Calculated properties

According to rev-vdW-DF2, an ordered monolayer of the phosphonic acid C11H26NO3P (R-PO(OH)2 → RPO3H* + H*, R = 11-aminoundecyl, H* on a surface anion) on clean GaN(10-10) (remark: this kind of calculation missed its lab check; at one density or more, protons moved, so the layer isn't quite the equation's product) has an optimal packing density among 2.43, 3.04 and 4.06 (lowest energy per molecule) of 3.04 molecules/nm².
At the optB88-vdW//rev-vdW-DF2 level, CH3CH2OH adsorbed on Mo(110) already carrying 4.5 N(CH3)2 adsorbates per square nanometre (slab cell with a surface area of 1.12 nm²) (remark: the same calculation in rev-vdW-DF2 missed its lab check on clean surfaces; the layer rearranges into a higher form than its reference, and a lower one may exist) shows an adsorption energy, with more negative values meaning stronger binding of -0.46 eV.
According to r2SCAN+rVV10, a short-circuited TiC(001)/PbZr0.5Ti0.5O3(001)/TiC(001) heterostructure with PbZr0.5Ti0.5O3 in the tetragonal P4mm phase (16 cation planes thick, ending in (Zr,Ti)O2 below and PbO above, ordered alloy, rock-salt TiC strained to fit the film, abrupt single-domain model) (remark: not checked against measurements) has a minor principal strain imposed on the electrode to fit the film (positive in tension) of -7.7 % and a major principal strain imposed on the electrode to fit the film (positive in tension) of -7.7 %.
According to LAK on r2SCAN geometries, an O atom (bonded to 3 Ga; 3.47 Å from the defect) at an O vacancy holding two H (charge 0; as two H on metals; the missing O was bonded to 2 Ga and 2 Zn; nearest metals Zn at 1.7 Å, Ga at 2.0 Å, Ga at 2.2 Å, Zn at 2.4 Å and Zn at 3.5 Å) in a-GaZnO (Ga:Zn = 2:1) (remark: such values missed their lab check; a learned potential made the glass) has an electric quadrupole coupling constant C_Q of the O-17 nucleus of 4.15 MHz.
At the rev-vdW-DF2 level, Cu(CH3N(CH3)CH2C(CH3)O) adsorbed on Al/Cu-terminated η2-CuAl(001) (axes b < c < a) shows a nearest-neighbour distance from adsorbate Cu to surface Cu of 2.40 Å, a shortest adsorbate-to-substrate Cu–Al bond distance of 2.45 Å, a shortest adsorbate-to-substrate C–Al bond distance of 2.15 Å, a shortest adsorbate-to-substrate O–Al bond distance of 1.77 Å, a maximum C-C bond length within the adsorbate of 1.54 Å and a d(C–O) in the adsorbate of 1.42 Å.
At the RPBE//r2SCAN+rVV10 level, the reaction Ge-H* + Ta(NMe2)5 → Ge-NMe2* + TaH(NMe2)4 (ligand's swap with surface hydrogen) on H-saturated Ge(100)-(2×1) dimer surface, one H per dimer atom (in-plane supercell area 1.28 nm²) (remark: not checked against measurements) shows an energy of adsorption before reaction, with negative values for bound states of 0.71 eV, a reaction energy with both reactants and products at infinite separation of 0.43 eV, a reaction energy from separated reactants to adsorbed products, before desorption of 1.02 eV and a product desorption energy of -0.59 eV.
At the DFT-HSE06 level, interstitial Si near the interface of SiO2 on Si(001) (model 3) (distance to interface 1 = 1.0 Å, in a-SiO2, CN(O) = 3 at q = +2, CN(H) = 1 and CN(Si) = 3 at q = 0) (remark: one site in one model; the defect moves or rebonds away from this site) shows a net spin moment of the cell at charge +1 of 1 μB, a shortest bond length of the Si atom, to H, charge state +1 of 1.478 Å, a partial charge of the silicon atom from intrinsic atomic orbitals, charge state +1 of 0.56 e and a Hirshfeld spin moment of the Si atom carrying the most spin, charge state +1 of 0.61 μB.
At the r2SCAN on HSE06 geometries level, Ta_Hf–Lu_Hf in m-HfO2 (charge +1, spin 1/2, about C1 symmetry, nucleus: Lu with 7 O at 2.15 to 2.33 Å, part of the defect, 2.33 Å from the atom with the most spin) shows a Voronoi atomic spin population ρ of 0.004 electrons.